{"compound": "NaTiSe2", "space_group": "R-3m, No. 166", "method": "r2SCAN", "Vzz at the Na nucleus [×10²¹ V/m²]": -0.33, "(Vxx − Vyy)/Vzz at the Na site": 0.00, "size of the Na NMR quadrupolar coupling CQ [MHz]": 0.830, "Na NQR frequency ν_NQR (highest line) [MHz]": 0.415, "Vzz at the Ti nucleus [×10²¹ V/m²]": -0.68, "(Vxx − Vyy)/Vzz at the Ti site": 0.00}
{"compound": "As2Se2S", "space_group": "C2/m", "method": "r2SCAN+rVV10", "Vzz at the S nucleus [×10²¹ V/m²]": 6.07, "(Vxx − Vyy)/Vzz at the S site": 0.25, "size of the S NMR quadrupolar coupling CQ [MHz]": 10.2, "S NQR frequency ν_NQR (highest line) [MHz]": 5.15}
{"compound": "AgTaP2O6(P2O7)", "space_group": "P212121, No. 19", "method": "r2SCAN", "Vzz at the Ag nucleus [×10²¹ V/m²]": -3.87, "(Vxx − Vyy)/Vzz at the Ag site": 0.52, "Vzz at the Ta nucleus [×10²¹ V/m²]": -5.28, "(Vxx − Vyy)/Vzz at the Ta site": 0.37, "size of the Ta NMR quadrupolar coupling CQ [MHz]": 405, "Ta NQR frequency ν_NQR (highest line) [MHz]": 85.5}
{"compound": "chalcopyrite CuAlS2", "space_group": "I-42d", "method": "r2SCAN", "Vzz at the Cu nucleus [×10²¹ V/m²]": 0.89, "(Vxx − Vyy)/Vzz at the Cu site": 0.00, "size of the Cu NMR quadrupolar coupling CQ [MHz]": 4.71, "Cu NQR frequency ν_NQR (highest line) [MHz]": 2.36, "Vzz at the Al nucleus [×10²¹ V/m²]": -0.24, "(Vxx − Vyy)/Vzz at the Al site": 0.00}
{"compound": "Co3Ti(PO4)4", "space_group": "Pm, No. 6", "method": "r2SCAN+U", "Vzz at the Ti nucleus [×10²¹ V/m²]": 5.83, "(Vxx − Vyy)/Vzz at the Ti site": 0.73, "size of the Ti NMR quadrupolar coupling CQ [MHz]": 34.8, "Ti NQR frequency ν_NQR (highest line) [MHz]": 7.04}
{"compound": "La2SiP4", "space_group": "P21/m, No. 11", "method": "r2SCAN", "Vzz at the Si nucleus [×10²¹ V/m²]": 2.75, "(Vxx − Vyy)/Vzz at the Si site": 0.35}
{"compound": "LaPdPtAl", "space_group": "P-6m2, No. 187", "method": "r2SCAN", "Vzz at the Pd nucleus [×10²¹ V/m²]": 6.41, "(Vxx − Vyy)/Vzz at the Pd site": 0.00, "size of the Pd NMR quadrupolar coupling CQ [MHz]": 102, "Pd NQR frequency ν_NQR (highest line) [MHz]": 30.7, "Vzz at the Al nucleus [×10²¹ V/m²]": 3.41, "(Vxx − Vyy)/Vzz at the Al site": 0.00}
{"compound": "Fe2Rh4InAl", "space_group": "P4/mmm, No. 123", "method": "r2SCAN", "Vzz at the Rh nucleus [×10²¹ V/m²]": 1.30, "(Vxx − Vyy)/Vzz at the Rh site": 0.55, "Vzz at the In nucleus [×10²¹ V/m²]": -0.21, "(Vxx − Vyy)/Vzz at the In site": 0.00, "size of the In NMR quadrupolar coupling CQ [MHz]": 3.98, "In NQR frequency ν_NQR (highest line) [MHz]": 0.663}
{"compound": "CuF2", "space_group": "Pbca", "method": "r2SCAN+U", "Vzz at the Cu nucleus [×10²¹ V/m²]": -20.9, "(Vxx − Vyy)/Vzz at the Cu site": 0.06, "size of the Cu NMR quadrupolar coupling CQ [MHz]": 111, "Cu NQR frequency ν_NQR (highest line) [MHz]": 55.5, "Vzz at the F nucleus [×10²¹ V/m²]": 10.7, "(Vxx − Vyy)/Vzz at the F site": 0.82}
{"compound": "MgRhGe4", "space_group": "I4/mcm, No. 140", "method": "r2SCAN", "Vzz at the Ge nucleus [×10²¹ V/m²]": -3.08, "(Vxx − Vyy)/Vzz at the Ge site": 0.99, "size of the Ge NMR quadrupolar coupling CQ [MHz]": 14.6, "Ge NQR frequency ν_NQR (highest line) [MHz]": 2.22}
{"compound": "Mo4Al", "space_group": "I4/m, No. 87", "method": "r2SCAN", "Vzz at the Mo nucleus [×10²¹ V/m²]": -3.10, "(Vxx − Vyy)/Vzz at the Mo site": 0.68, "size of the Mo NMR quadrupolar coupling CQ [MHz]": 1.65, "Mo NQR frequency ν_NQR (highest line) [MHz]": 0.460, "Vzz at the Al nucleus [×10²¹ V/m²]": 1.04, "(Vxx − Vyy)/Vzz at the Al site": 0.00}
{"compound": "AcCoAsO6", "space_group": "C2, No. 5", "method": "r2SCAN+U", "Vzz at the Co nucleus [×10²¹ V/m²]": -13.8, "(Vxx − Vyy)/Vzz at the Co site": 0.51, "size of the Co NMR quadrupolar coupling CQ [MHz]": 140, "Co NQR frequency ν_NQR (highest line) [MHz]": 29.3, "Vzz at the Ac nucleus [×10²¹ V/m²]": -40.8, "(Vxx − Vyy)/Vzz at the Ac site": 0.05}
{"compound": "Ti4NiGe3", "space_group": "I4/mcm, No. 140", "method": "r2SCAN", "Vzz at the Ti nucleus [×10²¹ V/m²]": -1.04, "(Vxx − Vyy)/Vzz at the Ti site": 0.53, "size of the Ti NMR quadrupolar coupling CQ [MHz]": 6.21, "Ti NQR frequency ν_NQR (highest line) [MHz]": 1.29, "Vzz at the Ni nucleus [×10²¹ V/m²]": -2.66, "(Vxx − Vyy)/Vzz at the Ni site": 0.00}
{"compound": "Sc2Fe3Rh", "space_group": "P63/mmc", "method": "r2SCAN", "Vzz at the Sc nucleus [×10²¹ V/m²]": -0.23, "(Vxx − Vyy)/Vzz at the Sc site": 0.00, "size of the Sc NMR quadrupolar coupling CQ [MHz]": 1.22, "Sc NQR frequency ν_NQR (highest line) [MHz]": 0.262, "Vzz at the Fe nucleus [×10²¹ V/m²]": -5.44, "(Vxx − Vyy)/Vzz at the Fe site": 0.30}
{"compound": "CrVO4", "space_group": "P21, No. 4", "method": "r2SCAN+U", "Vzz at the Cr nucleus [×10²¹ V/m²]": -0.82, "(Vxx − Vyy)/Vzz at the Cr site": 0.96, "size of the Cr NMR quadrupolar coupling CQ [MHz]": 2.98, "Cr NQR frequency ν_NQR (highest line) [MHz]": 1.70, "Vzz at the V nucleus [×10²¹ V/m²]": -5.05, "(Vxx − Vyy)/Vzz at the V site": 0.70}
{"compound": "Zr2TaZn6", "space_group": "P6/mmm", "method": "r2SCAN", "Vzz at the Zr nucleus [×10²¹ V/m²]": -13.8, "(Vxx − Vyy)/Vzz at the Zr site": 0.00, "size of the Zr NMR quadrupolar coupling CQ [MHz]": 58.9, "Zr NQR frequency ν_NQR (highest line) [MHz]": 17.7, "Vzz at the Ta nucleus [×10²¹ V/m²]": -38.3, "(Vxx − Vyy)/Vzz at the Ta site": 0.00}
{"compound": "Ba2Rh2In3", "space_group": "C2/m, No. 12", "method": "r2SCAN", "Vzz at the Ba nucleus [×10²¹ V/m²]": -12.4, "(Vxx − Vyy)/Vzz at the Ba site": 0.31, "size of the Ba NMR quadrupolar coupling CQ [MHz]": 70.9, "Ba NQR frequency ν_NQR (highest line) [MHz]": 36.0, "Vzz at the Rh nucleus [×10²¹ V/m²]": 8.67, "(Vxx − Vyy)/Vzz at the Rh site": 0.88}
{"compound": "CsCrP2Se3S4", "space_group": "C2, No. 5", "method": "r2SCAN+rVV10", "Vzz at the Cs nucleus [×10²¹ V/m²]": 5.35, "(Vxx − Vyy)/Vzz at the Cs site": 0.69, "size of the Cs NMR quadrupolar coupling CQ [MHz]": 0.444, "Cs NQR frequency ν_NQR (highest line) [MHz]": 0.090, "Vzz at the Cr nucleus [×10²¹ V/m²]": 0.126, "(Vxx − Vyy)/Vzz at the Cr site": 0.33}
{"compound": "TlBiSnCl6", "space_group": "P42nm, No. 102", "method": "r2SCAN+rVV10", "Vzz at the Sn nucleus [×10²¹ V/m²]": -2.56, "(Vxx − Vyy)/Vzz at the Sn site": 0.30}
{"compound": "NdFe4Sb12", "space_group": "Im-3, No. 204", "method": "r2SCAN", "Vzz at the Nd nucleus [×10²¹ V/m²]": 0.00, "Vzz at the Fe nucleus [×10²¹ V/m²]": 4.81, "(Vxx − Vyy)/Vzz at the Fe site": 0.00, "Vzz at the Sb nucleus [×10²¹ V/m²]": -17.6, "(Vxx − Vyy)/Vzz at the Sb site": 0.45, "size of the Sb NMR quadrupolar coupling CQ [MHz]": 231}
{"compound": "CaLaB12", "space_group": "Fm-3m", "method": "r2SCAN", "Vzz at the Ca nucleus [×10²¹ V/m²]": 0.00, "Vzz at the La nucleus [×10²¹ V/m²]": 0.00, "Vzz at the B nucleus [×10²¹ V/m²]": -1.12, "(Vxx − Vyy)/Vzz at the B site": 0.06, "size of the B NMR quadrupolar coupling CQ [MHz]": 1.10, "B NQR frequency ν_NQR (highest line) [MHz]": 0.549}
{"compound": "Sc3AgC", "space_group": "Imma, No. 74", "method": "r2SCAN", "Vzz at the Ag nucleus [×10²¹ V/m²]": -6.17, "(Vxx − Vyy)/Vzz at the Ag site": 0.12, "Vzz at the C nucleus [×10²¹ V/m²]": -0.21, "(Vxx − Vyy)/Vzz at the C site": 0.01}
{"compound": "LaSc2Ag2Sn2", "space_group": "R-3m, No. 166", "method": "r2SCAN", "Vzz at the La nucleus [×10²¹ V/m²]": -1.19, "(Vxx − Vyy)/Vzz at the La site": 0.00, "size of the La NMR quadrupolar coupling CQ [MHz]": 5.91, "La NQR frequency ν_NQR (highest line) [MHz]": 1.27, "Vzz at the Sc nucleus [×10²¹ V/m²]": 0.52, "(Vxx − Vyy)/Vzz at the Sc site": 0.00}
{"compound": "Sc4AuGeC2", "space_group": "P-6m2", "method": "r2SCAN", "Vzz at the Ge nucleus [×10²¹ V/m²]": -25.7, "(Vxx − Vyy)/Vzz at the Ge site": 0.00, "size of the Ge NMR quadrupolar coupling CQ [MHz]": 122, "Ge NQR frequency ν_NQR (highest line) [MHz]": 20.3, "Vzz at the C nucleus [×10²¹ V/m²]": 0.60, "(Vxx − Vyy)/Vzz at the C site": 0.00}